{"compound": "adsorbed NbCl5 on a fluorinated monoclinic HfO2 (-111) surface carrying 18.3 F atoms per nm²", "system": "coverage 0.76 per nm², intact", "method": "r2SCAN+rVV10", "remark": "partly dissociated, with a bond stretched by over 18%; the surface is metastable, as it has a lower form; a bond of the surface opens", "surface deformation energy [eV]": 2.18, "ΔE_def of the adsorbate [eV]": 1.48, "adsorbate-surface interaction energy E_int at the adsorbed geometry [eV]": -4.82, "non-local dispersion part of the adsorption energy [eV]": -0.40, "zero-point vibrational energy difference upon adsorption [eV]": 0.03, "highest harmonic vibrational frequency of the adsorbate [cm⁻¹]": 440}
{"compound": "hexafluorobutadiene adsorbed on α-quartz SiO2(0001) with 9.7 geminal silanols per nm²", "system": "coverage 0.70 per nm², intact", "method": "r2SCAN+rVV10", "surface deformation energy [eV]": 0.02, "ΔE_def of the adsorbate [eV]": 0.00, "adsorbate-surface interaction energy E_int at the adsorbed geometry [eV]": -0.49, "non-local dispersion part of the adsorption energy [eV]": -0.29}
{"compound": "dichloro(tetramethylethylenediamine)cobalt adsorbed on hydroxylated α-Al2O3(0001), with 15.3 bridging OH per nm²", "system": "coverage 0.73 per nm², intact", "method": "r2SCAN+rVV10", "surface deformation energy [eV]": 0.15, "ΔE_def of the adsorbate [eV]": 0.04, "adsorbate-surface interaction energy E_int at the adsorbed geometry [eV]": -1.30, "non-local dispersion part of the adsorption energy [eV]": -0.51}
{"compound": "acetone adsorbed on Si(100)-(2×1), with one OH and one H on each dimer, and every OH on the same side of the row", "system": "coverage 0.85 per nm², intact", "method": "r2SCAN+rVV10", "remark": "at best metastable, as a reacted form is lower in r2SCAN+rVV10", "surface deformation energy [eV]": 0.24, "ΔE_def of the adsorbate [eV]": 0.02, "adsorbate-surface interaction energy E_int at the adsorbed geometry [eV]": -0.98, "non-local dispersion part of the adsorption energy [eV]": -0.19}
{"compound": "TiCl4 adsorbed on fluorinated MgO(111), with 13.1 bridging F per nm²", "system": "coverage 1.09 per nm², intact", "method": "r2SCAN+rVV10", "surface deformation energy [eV]": 0.00, "ΔE_def of the adsorbate [eV]": 0.00, "adsorbate-surface interaction energy E_int at the adsorbed geometry [eV]": -0.35, "non-local dispersion part of the adsorption energy [eV]": -0.27, "zero-point vibrational energy difference upon adsorption [eV]": 0.01, "highest harmonic vibrational frequency of the adsorbate [cm⁻¹]": 505}